Simulation summary

compound, case, theory, remark, initial-state In 1s binding-energy shift (relative to its element's mean in the defect-free film) [eV], initial-state In 1s binding-energy shift (relative to the same atom without the defect) [eV]
non-crystalline In-Ga oxide of metal composition In:Ga = 1:2, "In atom (with a share of the trapped electrons; neighbours O at 2.15, 2.23, 2.25 and 2.31 Å; nearest metal Ga at 2.74 Å; 1.59 Å from the defect) at an O vacancy (charge 0; the missing O was bonded to 1 In and 2 Ga; nearest metals In at 1.6 Å, Ga at 1.7 Å, Ga at 2.4 Å, Ga at 3.2 Å and Ga at 3.7 Å)", r2SCAN, not checked against measurements; a learned potential made the glass; with the core hole its sign may differ, 0.34, -0.07
non-crystalline In-Ga oxide of metal composition In:Ga = 2:1, "In atom (neighbours O at 2.08, 2.13, 2.16 and 2.20 Å; H at 1.99 Å; nearest metal Ga at 3.04 Å; 1.99 Å from the defect) at an O vacancy holding one H (charge +1; as H on metal; the missing O was bonded to 4 In; nearest metals In at 2.1 Å, In at 2.1 Å, In at 2.4 Å, In at 2.5 Å and Ga at 3.4 Å)", r2SCAN, "not checked against measurements; a learned potential made the glass; without the cell's charged background, about 0.2 eV higher per unit of positive charge; with the core hole its sign may differ", 0.61, 0.46
amorphous In2O3, "In atom (bonded to 6 O; 2.78 Å from the defect) at interstitial H (charge -1; as a hydroxyl; nearest metals In at 2.6 Å, In at 2.7 Å, In at 2.8 Å, In at 3.5 Å and In at 3.6 Å)", r2SCAN, "not checked against measurements; a learned potential made the glass; the structure isn't a minimum in HSE06; it may ionize in a larger cell; metals trap two of the electrons, and in HSE06 such forms are almost never as stable as charge +1; includes a lasting rearrangement of the glass; without the cell's charged background, about 0.2 eV higher per unit of positive charge; with the core hole its sign may differ", 0.11, 0.51
non-crystalline In-Ga oxide of metal composition In:Ga = 1:5, "In atom (bonded to 5 O and 1 H; to 5 O without the defect; 2.01 Å from the defect) at an O vacancy holding one H (charge -1; as H on metal; the missing O was bonded to 1 In and 2 Ga; nearest metals Ga at 1.6 Å, In at 1.7 Å, Ga at 2.2 Å, Ga at 3.3 Å and In at 3.4 Å)", r2SCAN, "not checked against measurements; a learned potential made the glass; metals trap two of the electrons, and in HSE06 such forms are almost never as stable as charge +1; includes a lasting rearrangement of the glass; without the cell's charged background, about 0.2 eV higher per unit of positive charge; with the core hole its sign may differ", 0.05, -0.36
amorphous In-Ga-Zn oxide (In:Ga:Zn = 10:1:1), "In atom (bonded to 5 O; 3.96 Å from the defect) at an O vacancy holding one H (charge +1; as H on metal; the missing O was bonded to 2 In and 1 Ga; nearest metals Ga at 2.0 Å, In at 2.3 Å, In at 2.7 Å, Zn at 3.7 Å and Ga at 3.8 Å)", r2SCAN, "not checked against measurements; a learned potential made the glass; without the cell's charged background, about 0.2 eV higher per unit of positive charge; with the core hole its sign may differ", 0.11, 0.11
amorphous InGaZnO_x (In/Ga/Zn molar ratio 5/1/6), "In atom (bonded to 5 O and 1 H; to 6 O without the defect; 2.01 Å from the defect) at an O vacancy holding one H (charge +1; as H on metal; the missing O was bonded to 3 In; nearest metals In at 2.1 Å, In at 2.3 Å, In at 2.5 Å, Zn at 3.4 Å and In at 3.5 Å)", r2SCAN, "not checked against measurements; a learned potential made the glass; without the cell's charged background, about 0.2 eV higher per unit of positive charge; with the core hole its sign may differ", 0.16, 0.72
non-crystalline In-Zn oxide of metal composition In:Zn = 2:1, "In atom (bonded to 5 O; 3.57 Å from the defect) at interstitial H (charge +1; as a hydroxyl; nearest metals Zn at 2.5 Å, In at 2.6 Å, In at 2.7 Å, In at 3.1 Å and Zn at 3.1 Å)", r2SCAN, "not checked against measurements; a learned potential made the glass; includes a lasting rearrangement of the glass; without the cell's charged background, about 0.2 eV higher per unit of positive charge; with the core hole its sign may differ", 0.22, -0.07
amorphous InGaZnO_x (In/Ga/Zn molar ratio 3/2/1), "In atom (with a share of the trapped electrons; neighbours O at 2.10, 2.16 and 2.29 Å; nearest metal In at 2.99 Å; 2.49 Å from the defect) at interstitial H (charge -1; as a hydroxyl; nearest metals In at 2.5 Å, In at 2.6 Å, Ga at 2.6 Å, In at 2.6 Å and In at 2.8 Å)", r2SCAN, "not checked against measurements; a learned potential made the glass; it may ionize in a larger cell; metals trap two of the electrons, and in HSE06 such forms are almost never as stable as charge +1; without the cell's charged background, about 0.2 eV higher per unit of positive charge; with the core hole its sign may differ", 0.35, 0.11
amorphous InGaZnO_x (In/Ga/Zn molar ratio 2/1/2), "In atom (with a share of the trapped electrons; neighbours O at 2.12, 2.22 and 2.29 Å; nearest metal Ga at 2.73 Å; 1.62 Å from the defect) at an O vacancy holding one H (charge -1; as H on metal; the missing O was bonded to 2 In and 1 Ga; nearest metals Ga at 1.6 Å, In at 1.6 Å, In at 2.8 Å, Ga at 3.2 Å and Zn at 3.5 Å)", r2SCAN, "not checked against measurements; a learned potential made the glass; it may ionize in a larger cell; metals trap two of the electrons, and in HSE06 such forms are almost never as stable as charge +1; without the cell's charged background, about 0.2 eV higher per unit of positive charge; with the core hole its sign may differ", 0.26, -0.05
amorphous In-Zn oxide (In:Zn = 1:3), "In atom (bonded to 5 O; 3.33 Å from the defect) (the higher in shift of 2 such) at an O vacancy holding two H (charge 0; as two H on metals; the missing O was bonded to 1 In and 3 Zn; nearest metals In at 2.0 Å, Zn at 2.1 Å, Zn at 2.1 Å, Zn at 2.3 Å and In at 3.3 Å)", r2SCAN, not checked against measurements; a learned potential made the glass; with the core hole its sign may differ, 0.43, 0.02
amorphous InGaZnO_x (In/Ga/Zn molar ratio 2/3/1), "In atom (with a share of the trapped electrons; neighbours O at 2.10, 2.13 and 2.16 Å; nearest metal Ga at 2.65 Å; 1.34 Å from the defect) at an O vacancy (charge 0; the missing O was bonded to 1 In and 2 Ga; nearest metals In at 1.3 Å, Ga at 1.8 Å, Ga at 2.4 Å, In at 3.3 Å and Zn at 3.5 Å)", r2SCAN, not checked against measurements; a learned potential made the glass; with the core hole its sign may differ, 0.39, 0.38
amorphous In-Ga-Zn oxide (In:Ga:Zn = 3:1:1), "In atom (bonded to 4 O; to 5 O without the defect; 2.02 Å from the defect) at an O vacancy (charge +2; the missing O was bonded to 2 In and 1 Ga; nearest metals Ga at 1.8 Å, In at 2.0 Å, In at 2.5 Å, In at 3.4 Å and Zn at 3.5 Å)", r2SCAN, "not checked against measurements; a learned potential made the glass; includes a lasting rearrangement of the glass; without the cell's charged background, about 0.2 eV higher per unit of positive charge; with the core hole its sign may differ", 0.63, 0.32
a-InGaZnO4 at a low density of 5.53 g/cm³, "In atom (bonded to 5 O; 3.30 Å from the defect) at an O vacancy with one H 2.2 Å away (charge -1; as H on metal; the missing O was bonded to 2 In and 1 Ga; the metals nearest to the vacant site are In at 1.4 Å, In at 1.9 Å, Ga at 2.9 Å, Zn at 3.0 Å and Ga at 3.1 Å)", r2SCAN, "not checked against measurements; a learned potential made the glass; it may ionize in a larger cell; metals trap two of the electrons, and in HSE06 such forms are almost never as stable as charge +1; without the cell's charged background, about 0.2 eV higher per unit of positive charge; with the core hole its sign may differ", 0.03, -0.02
non-crystalline In-Zn oxide of metal composition In:Zn = 5:1, "In atom (with a share of the trapped electrons; neighbours O at 2.04, 2.13, 2.16 and 2.38 Å; nearest metal In at 2.83 Å; 2.45 Å from the defect) at interstitial H (charge -1; as a hydroxyl; nearest metals In at 2.4 Å, Zn at 2.5 Å, In at 2.7 Å, In at 2.9 Å and In at 2.9 Å)", r2SCAN, "not checked against measurements; a learned potential made the glass; it may ionize in a larger cell; metals trap two of the electrons, and in HSE06 such forms are almost never as stable as charge +1; without the cell's charged background, about 0.2 eV higher per unit of positive charge; with the core hole its sign may differ", 0.08, 0.14
amorphous In-Ga-Zn oxide (In:Ga:Zn = 2:1:3), "In atom (bonded to 4 O and 1 H; to 5 O without the defect; 1.88 Å from the defect) at interstitial H (charge -1; as H on metal; nearest metals Zn at 1.7 Å, In at 1.9 Å, Zn at 2.9 Å, Zn at 3.4 Å and Ga at 3.5 Å)", r2SCAN, "not checked against measurements; a learned potential made the glass; usually not the lowest form at this charge; includes a lasting rearrangement of the glass; without the cell's charged background, about 0.2 eV higher per unit of positive charge; with the core hole its sign may differ", 0.23, 0.30
non-crystalline In-Zn oxide of metal composition In:Zn = 1:5, "In atom (bonded to 5 O; 3.99 Å from the defect) at interstitial H (charge -1; as H on metal; nearest metals Zn at 1.7 Å, Zn at 1.7 Å, Zn at 2.6 Å, In at 2.6 Å and In at 3.3 Å)", r2SCAN, "not checked against measurements; a learned potential made the glass; usually not the lowest form at this charge; without the cell's charged background, about 0.2 eV higher per unit of positive charge; with the core hole its sign may differ", 0.21, -0.18
non-crystalline In-Zn oxide of metal composition In:Zn = 1:2, "In atom (bonded to 5 O; 3.13 Å from the defect) at interstitial H (charge -1; as a hydroxyl; nearest metals Zn at 2.4 Å, Zn at 2.5 Å, Zn at 2.5 Å, Zn at 2.5 Å and In at 3.1 Å)", r2SCAN, "not checked against measurements; a learned potential made the glass; it may ionize in a larger cell; metals trap two of the electrons, and in HSE06 such forms are almost never as stable as charge +1; includes a lasting rearrangement of the glass; without the cell's charged background, about 0.2 eV higher per unit of positive charge; with the core hole its sign may differ", 0.08, 0.06
non-crystalline In-Ga oxide of metal composition In:Ga = 1:1, "In atom (bonded to 4 O and 1 H; to 5 O without the defect; 1.89 Å from the defect) at an O vacancy holding one H (charge +1; as H on metal; the missing O was bonded to 1 In and 2 Ga; nearest metals Ga at 1.6 Å, In at 2.2 Å, Ga at 2.8 Å, In at 3.4 Å and Ga at 3.6 Å)", r2SCAN, "not checked against measurements; a learned potential made the glass; includes a lasting rearrangement of the glass; without the cell's charged background, about 0.2 eV higher per unit of positive charge; with the core hole its sign may differ", 0.86, 0.68
amorphous InGaZnO_x (In/Ga/Zn molar ratio 5/1/3), "In atom (bonded to 5 O and 1 H; to 6 O without the defect; 2.04 Å from the defect) at an O vacancy holding one H (charge +1; as H on metal; the missing O was bonded to 4 In; nearest metals In at 2.0 Å, In at 2.0 Å, In at 2.3 Å, In at 3.6 Å and In at 3.6 Å)", r2SCAN, "not checked against measurements; a learned potential made the glass; without the cell's charged background, about 0.2 eV higher per unit of positive charge; with the core hole its sign may differ", 0.18, 0.63